formula	system	functional	remark	reaction energy of ligand uptake [eV]
InF₃ surface with (01-12) orientation	reaction In(OCH3)2* + F* + CH3OH(g) → In(OCH3)3* + HF(g) at a top In atom (originally bonded to 6 F), 1.17 nm^2 surface supercell	ωB97M-V//r2SCAN+rVV10	not checked against measurements	0.27
α-AlF₃(01-12), 5c site	reaction Al(NH2)2* + F* + NH3(g) → Al(NH2)3* + HF(g) at a top Al atom (originally bonded to 5 F), 1.92 nm^2 surface supercell	r2SCAN+rVV10	not checked against measurements; a state may be metastable	1.46
(10-10) surface of fluorinated wurtzite-type ZnO, 11.9 F atoms/nm²	reaction Zn* + CH3CN(g) → Zn(CH3CN)* at a top Zn atom (originally bonded to 4 F and 1 O), 1.34 nm^2 surface supercell	r2SCAN+rVV10	not checked against measurements; the surface is metastable, as it has a lower form	-1.01
clean (-111) facet of m-HfO₂	reaction Hf(tfac)* + Htfac(g) → Hf(tfac)2* + H* (on O) (tfac = trifluoroacetylacetonate) at a top Hf atom (originally bonded to 6 O), 1.31 nm^2 surface supercell	HSE06-D3(BJ)//r2SCAN+rVV10	not checked against measurements; a state may be metastable	-2.30
β-ZrF4(100)	reaction Zr(OiPr)2* + F* + iPrOH(g) → Zr(OiPr)3* + HF(g) at a top Zr atom (originally bonded to 6 F), 1.54 nm² cell	rev-vdW-DF2//r2SCAN+rVV10	not checked against measurements; a state may be metastable	0.70
adsorbate-free rutile-type SnO₂(110)	reaction Sn* + CH3OH(g) → Sn(OCH3)* + H* (on O) at a top Sn atom (originally bonded to 5 O), 1.29 nm^2 surface supercell	HSE06-D3(BJ)//r2SCAN+rVV10	not checked against measurements; sensitive to the slab's thickness	-2.00
ZnF₂ (110) with one ZnF₂ unit added	reaction Zn* + F* + CH4(g) → Zn(CH3)* + HF(g) at the added Zn atom (originally bonded to 5 F), 1.65 nm^2 surface supercell	ωB97M-V//r2SCAN+rVV10	not checked against measurements	1.31
a-HfO₂ surface, F surface density 6.7 nm⁻²	reaction Hf* + TMEDA(g) → Hf(TMEDA)* (TMEDA = tetramethylethylenediamine) at a top Hf atom (originally bonded to 5 F and 1 O), 1.19 nm^2 surface supercell	r2SCAN+rVV10	not checked against measurements; a state may be metastable; one patch of a glass that a learned potential made; the surface is metastable, as it has a lower form	-2.17
fluorinated α-Al₂O₃(0001), θ(F) = 10.2 nm⁻²	reaction Al(CH3)2* + F* + CH4(g) → Al(CH3)3* + HF(g) at a top Al atom (originally bonded to 3 F and 3 O), 1.37 nm² cell of a rebuilt version of the surface	ωB97M-V//r2SCAN+rVV10	not checked against measurements; a state may be metastable; the starting site has a lower form; the surface has many rebuilt forms, and lower ones may exist	2.19
amorphous-phase GaF₃	reaction GaCl* + F* + SiCl4(g) → GaCl2* + SiFCl3(g) at a top Ga atom (originally bonded to 5 F), 1.39 nm^2 surface supercell	HSE06-D3(BJ)//r2SCAN+rVV10	not checked against measurements; a state may be metastable; one site of one small amorphous model	-0.64
HfF₄ surface with (100) orientation	reaction HfI3* + F* + SiI4(g) → HfI4* + SiFI3(g) at a top Hf atom (originally bonded to 6 F), 1.52 nm^2 surface supercell	rev-vdW-DF2//r2SCAN+rVV10	not checked against measurements	0.42
amorphous-phase HfF₄	reaction Hf* + F* + Al(CH3)3(g) → Hf(CH3)* + AlF(CH3)2(g) at a top Hf atom (originally bonded to 6 F), 1.39 nm^2 surface supercell	ωB97M-V//r2SCAN+rVV10	not checked against measurements; one site of one small amorphous model	0.16
clean (010)-oriented β-Ga₂O₃ slab	reaction GaCl3(NH3)* + NH3(g) → GaCl3(NH3)2* at a top Ga atom (originally bonded to 3 O), 1.37 nm^2 surface supercell	r2SCAN+rVV10	not checked against measurements; a state may be metastable; the surface is metastable, as it has a lower form	-1.06
YF₃ surface with (010) orientation	reaction Y(CH3)* + F* + Al(CH3)3(g) → Y(CH3)2* + AlF(CH3)2(g) at a top Y atom (originally bonded to 8 F), 1.66 nm^2 surface supercell	ωB97M-V//r2SCAN+rVV10	not checked against measurements	0.84
LaF3(0001)	reaction La* + F* + CH3COOH(g) → La(CH3COO)* + HF(g) at a top La atom (originally bonded to 9 F), 1.33 nm² cell	RPBE//r2SCAN+rVV10	not checked against measurements	0.42
α-cristobalite SiO2(101) with 4.9 F per nm²	reaction Si* + F* + SiCl4(g) → SiCl* + SiFCl3(g) at a top Si atom (originally bonded to 3 O and 1 F), 1.63 nm² cell	rev-vdW-DF2//r2SCAN+rVV10	not checked against measurements	0.00
adsorbate-free rutile-type TiO₂(110)	reaction Ti(OCH3)3* + CH3OH(g) → Ti(OCH3)4* + H* (on O) at a top Ti atom (originally bonded to 5 O), 1.15 nm^2 surface supercell	rev-vdW-DF2//r2SCAN+rVV10	not checked against measurements; a state may be metastable; sensitive to the slab's thickness	-0.67
CuCl surface with (110) orientation	reaction Cu* + Cl* + NH3(g) → Cu(NH2)* + HCl(g) at a top Cu atom (originally bonded to 3 Cl), 1.60 nm^2 surface supercell	r2SCAN+rVV10	not checked against measurements; the whole slab distorted, so it may not be the real surface	0.84